Computed values

We ran HSE06 on r²SCAN+rVV10 geometries on monoclinic (P21/c) ZrO2 with Sc on 6.25% of the cation sites and Ta on 6.25% of the cation sites (stress-free, one quasi-random Zr28Sc2Ta2O64 cell) (remark: not checked against measurements) and found that its computed energy gap (counting any defect levels) is 5.09 eV.

We ran rev-vdW-DF2 on solid Cu(thd)2 (molecular crystal, space group P21/c, 2 formula units per primitive cell) (remark: this method missed its lab check on differences between like compounds) and found that its zero-point energy change on sublimation is -2.5 kJ mol⁻¹.

We ran HSE06//r²SCAN+rVV10 on rearranged OH-terminated amorphous Al2O3 with 5.4 OH/nm² replaced by Br (cell area 1.11 nm²) (remark: a rebuilt layer, which a real surface needn't reach; one patch of a glass that a learned potential made) and found that its valence-band maximum (VBM) of the upper half-slab on the absolute vacuum scale is -7.91 eV and its LUMO energy of the top half of the slab with respect to the vacuum level is -3.27 eV.

When a random distribution of Al on the Ir sublattice of IrAl in Pm-3m (11.8 defects per 100 lattice sites, i.e. 24% of the Ir sublattice, static lattice, directionally averaged) is calculated with PBEsol + Kubo-Greenwood (remark: not checked against measurements; spin-orbit coupling, which is left out, would probably raise it; a cell changed shape, which a film might not allow), the electrical resistivity in the T → 0 limit is 91.3 μΩ-cm and the residual resistivity per unit defect concentration is 7.7 μΩ cm per % of sites.

When the reaction O-GaMe2* + H2O + H2O → O-GaMe(OH)* + CH4 + H2O (co-reactant's ligand exchange; following O-H* + GaMe3 → O-GaMe2* + CH4; the grafted Ga is bonded to one O and one OH of the surface) on α-cristobalite SiO2(101) with 4.9 Q3 silanols (single Si-OH) per nm² (surface supercell of 1.63 nm²) is calculated with r²SCAN+rVV10 (remark: not checked against measurements), the binding energy of both co-adsorbed molecules before reaction, negative if bound is -1.60 eV, the E_rxn (separated products vs. separated reactants) is -1.16 eV, the E_rxn with the gaseous product still adsorbed, relative to the separated reactants is -2.24 eV and the combined desorption energy of both gas-phase products is 1.08 eV.

We ran B2GP-PLYP-D3(BJ)//ωB97X-D3(BJ) on the gas-phase dissociative ionization e⁻ + AlMe3(thf) → AlMe3⁺ + THF + 2 e⁻ (thf: tetrahydrofuran) (remark: not checked against measurements) and found that its thermochemical onset at 0 K is 9.83 eV.

We ran transition-state theory on r²SCAN+rVV10 on the ligand transfer F* + Si(CH3)4 → CH3* + SiF(CH3)3, which hands CH3 to a top Al atom (originally bonded to 5 F) on α-AlF3(11-20) slab (cell area 1.39 nm²) (remark: this method missed its lab check on barriers) and found that its log10(k/s⁻¹) from the adsorbed state at 150 °C is -0.2, its log10(k/s⁻¹) from the adsorbed state at 250 °C is 2.2 and its log10(k/s⁻¹) from the adsorbed state at 350 °C is 3.9.

When a Ga atom (with a share of the trapped electrons; neighbours O at 1.85, 1.89 and 1.97 Å; nearest metal In at 2.64 Å; 1.71 Å from the defect) at an O vacancy (charge 0; the missing O was bonded to 3 In and 1 Ga; nearest metals Ga at 1.7 Å, In at 2.2 Å, In at 2.5 Å, In at 2.6 Å and Zn at 3.1 Å) in amorphous phase of In-Ga-Zn-O with 1:3:2 cation stoichiometry is calculated with r2SCAN (remark: not checked against measurements; a learned potential made the glass; with the core hole its sign may differ), the initial-state Ga 1s core-level shift (CLS) from the mean Ga binding energy in the defect-free film is -0.17 eV and the defect-induced initial-state shift in the Ga 1s binding energy of the same atom is 0.08 eV.

We ran ωB97M-V//ωB97X-D3(BJ) on gaseous AlMe2(NCO) (name: (isocyanato)dimethylaluminium) and found that its energy change of the cation on relaxation from the neutral geometry is -0.52 eV.

When the gas-phase abstraction WCl5 + CH3 → WCl4 + CH3Cl is calculated with PBE0-D3(BJ)//ωB97X-D3(BJ) (remark: the same calculation in ωB97M-V missed its lab check on activation energies; strong spin-orbit coupling is left out), the activation enthalpy ΔH‡ at 298 K for the triplet pathway from isolated reactants is -3.7 kJ mol⁻¹.

When an O atom (neighbours Ga at 1.86 Å (which has 4 O), Zn at 1.95 Å (4 O), Zn at 2.06 Å (4 O), Zn at 2.25 Å (5 O); 2.39 Å from the defect) at interstitial H (charge 0; as H on metal; nearest metals Zn at 1.8 Å, Ga at 2.8 Å, Zn at 2.9 Å, Zn at 3.0 Å and Zn at 3.2 Å) in amorphous In-Ga-Zn oxide (In:Ga:Zn = 1:3:6) is calculated with LAK on r²SCAN geometries (remark: a learned potential made the glass; the structure isn't a minimum in HSE06; this form is never the stable one in HSE06), the N_s↑ − N_s↓ in the atom's PAW sphere is 0.003 electrons and the p component of the local spin magnetization in the PAW sphere is 0.058 electrons.

When Sn on Si's site next to interstitial C in diamond cubic Si in Fd-3m (charge -1, spin 1/2, about Cs symmetry, nucleus: Si with 3 Si at 2.34 to 2.37 Å and 1 Sn at 2.63 Å, 5.78 Å from the atom with the most spin) is calculated with r²SCAN on HSE06 geometries (remark: probably depends on the cell's size), the site spin magnetisation (Voronoi-cell integration) is 0.063 electrons.

We ran ωB97M-V/SMD//B3LYP-D4 on the first transition state in the aqueous oxidation of the Si-H bond of Si(OH)3-H by HO2⁻ (3 further explicit waters, etchant at 1 mol/L, multistep oxidation; at this point: Si-O forms) and found that its Wiberg index of the scissile Si–H bond to the leaving group is 0.82, its charge of the central Si in Knizia's intrinsic atomic orbital scheme is 1.66 e, its q_IAO(leaving H) is -0.24 e and its Wiberg bond order (WBO) of the forming silicon–oxygen bond is 0.17.

When the reaction Sc(acac)* + H* → Sc* + Hacac* on Al/Sc-terminated Al3Sc(111) (Hacac: acetylacetone (enol), acac: acetylacetonate) is calculated with r²SCAN+rVV10//rev-vdW-DF2 (remark: this method puts whole depositions too far uphill), the reaction energy E_rxn, non-interacting separate adsorbates is 2.67 eV.

When polar orthorhombic (Pca21) ZrO2 with Sc on 6.25% of the cation sites and compensating vacancies on 1.56% of the O sites ((001)-oriented film at +1% epitaxial strain, biaxial, one Zr30Sc2O63 special quasirandom structure, uniform switching in which polar layers become spacers and vice versa) is calculated with LDA (remark: not checked against measurements), the energy of the polarization-reversed state with respect to the starting state, for a fixed dopant arrangement is 11.4 meV per formula unit and the spontaneous polarisation along c, taken as half the switched charge is 49.1 μC/cm2.

We ran r2SCAN on hydrogen trapped by the aluminum vacancy in Ti2AlN in P63/mmc (H in 3-fold Ti coordination) and found that its lowest of the three local vibrational mode energies of H (host atoms fixed) is 130 meV, its intermediate ħω of the three localized H modes in a rigid host lattice is 148 meV and its vibrational quantum hν of H in a rigid host (stiffest of three modes) is 148 meV.